Calculated properties

r2SCAN gives CaAlSi3 in P3m1 a net moment of 0.00 μB per atom.

PBEsol with the coupling to phonons gives PdCuBe2 in Fm-3m a Sommerfeld coefficient γ of 4.20 mJ/(mol K²).

isotropic Eliashberg theory in r2SCAN gives PdGaGe in F-43m a superconducting temperature by isotropic Eliashberg theory in r2SCAN of 2.9 K.

PBEsol predicts that LaNiN in P42/mmc has a resistivity at 300 K of 87.3 μΩ cm.

r2SCAN predicts that CsNi2Te2 in I4/mmm has a volume of 27.1 Å³ per atom.

r2SCAN+U predicts that Sr2CoSbO6 in P-1 has a theoretical band gap of 1.65 eV.

r2SCAN+rVV10 gives Ba2PCl in R-3m a density of 4.07 g/cm³, an energy above competing phases of -36 meV/atom and a cohesive energy of 4.32 eV/atom. In the lab, it shows a density of 4.01 g/cm³ (anti-α-NaFeO2 type).

r2SCAN gives tantalum borate (TaBO4) in I41/a a net moment of 0.00 μB per atom.

anisotropic Eliashberg theory in PBEsol predicts that LaRu3B2 in P6/mmm has a superconducting temperature by anisotropic Eliashberg theory of 3.7 K.

r2SCAN gives LaRhGa3 in Cmcm a resistivity at 300 K of 33.0 μΩ cm.

r2SCAN+rVV10 gives RbK2PtGe4 in Pmmn a spin polarisation of the current, negative for the minority spin of 0.0 %, a root-mean-square Fermi velocity of 7.22 10⁵ m/s, a lowest plasma frequency of any direction of 0.30 eV, a resistivity times mean free path of 38.1 10⁻¹⁶ Ω m², a resistivity times mean free path, along the best axis of 13.9 10⁻¹⁶ Ω m² and a highest plasma frequency of 5.23 eV.

r2SCAN, of the electrons alone, at long wavelengths predicts that In6WO12 in R-3 has a refractive index of 2.198 and a birefringence of 0.063.

r2SCAN+rVV10 gives Lu2IrSi3 in P6/mmm a volume of 18.0 Å³ per atom.

r2SCAN predicts that Li3Al2 in R-3m has an energy of formation of -0.19 eV per atom.

PBEsol predicts that Li2HfN2 in P-3m1 has a net moment of 0.00 μB per atom.

r2SCAN gives Cs3LaOBr4 in Cmmm a density of 4.39 g/cm³ and a cohesive energy of 3.97 eV/atom.

r2SCAN predicts that Li2AgSn2 in I41/amd has a width of the hyperbolic range of photon energy of 0.00 eV, a chroma C* of 14, a lightness L* of 65, a redness a* of 8, a yellowness b* of -11 and a least plasma energy over polarisations of 3.85 eV.

HSE06 predicts that Mg2ZnO3 in I4/mmm has an energy of formation of -2.34 eV per atom.

r2SCAN+rVV10 predicts that BiSbTe in P4/nmm has a width of the hyperbolic range of photon energy of 0.08 eV, a chroma C* of 2, a lightness L* of 87, a redness a* of -1, a yellowness b* of -2 and a least plasma energy over polarisations of 0.57 eV.

PBEsol, for the best-conducting or the mean polarisation predicts that MgZnP2 in P4/mmm (wavelength: 532, thickness: 10) has an energy of the lowest plasmon for the best-conducting or the mean polarisation of 17.10 eV.

r2SCAN+rVV10 gives TlLuTe2 in R-3m a static permittivity of 20.8.

r2SCAN+D4 predicts that bulk Janus 2H-molybdenum sulfide selenide has a density of 5.91 g/cm³ and an energy above competing phases of 6 meV/atom.

PBEsol predicts that LaReSi2 in Cmcm has a net moment of 0.00 μB per atom.

PBEsol+DMFT at 600 K with a fixed double counting predicts that dhcp FeH in P63/mmc (double counting: fixed, kelvin: 600) has a magnetic ions' share of the states at the poorer edge of the gap by DMFT, taken as 0 if there is no gap or a wide band sets it of 0.0 %.